compound	space group	system	theory	remark	result
bond-breaking step HCOOH* → COOH* + hydrogen adatom on iridium (111) with a preadsorbed CO density of 3.9 nm⁻²	-	periodic surface cell of 1.03 square nanometres	harmonic transition-state theory on r2SCAN+rVV10//rev-vdW-DF2	the same calculation in rev-vdW-DF2 missed its lab check on clean surfaces' barriers	log10 k_fwd (s⁻¹) at 200 °C 5.3; log10 k_fwd (s⁻¹) at 300 °C 6.6; log10 k_fwd (s⁻¹) at 400 °C 7.5; base-10 logarithm of the per-site reverse rate constant in s⁻¹ at 300 °C and unit coverages 0.9
amorphous Ga-Zn oxide (Ga:Zn = 2:1)	-	Zn atom (bonded to 3 O; to 4 O without the defect; 2.14 Å from the defect) at an O vacancy with two H 3.4 and 5.8 Å away (charge +2; as one H on metal and a hydroxyl; the missing O was bonded to 2 Ga and 1 Zn; the metals nearest to the vacant site are Ga at 1.7 Å, Ga at 2.0 Å, Zn at 2.2 Å, Ga at 3.3 Å and Zn at 3.4 Å)	r2SCAN	such values missed their lab check; a learned potential made the glass; includes a lasting rearrangement of the glass	⁶⁷Zn quadrupole coupling C_Q (eQV_zz/h) 51.5 MHz; ηQ 0.62
a-SiO2 with 4.1 surface OH sites per nm²	-	band of the antisymmetric Si-O stretch of O bonded to two Si (mixed with the O-C stretch of CH3 bonded to O; one mode per cell) at the reacting site after the step O-H* + Si(nPr)(OMe)3 → O-Si(OMe)3* + C3H8, slab model with a cell area of 1.5 nm²	r2SCAN+rVV10	not checked against measurements; one small patch, and a learned potential made the glass; the product may have lower forms	infrared intensity per cell for polarization perpendicular to the surface 120 km/mol
MoP	P-6m2, no. 187	Ag-for-P substitution	r2SCAN	-	net Bader charge of silver -0.43 e; μ(Ag) 0 μ_B; V_rel 6.7 Å3; minimum Ag-Mo distance 2.60 Å; minimum Ag-P distance 3.09 Å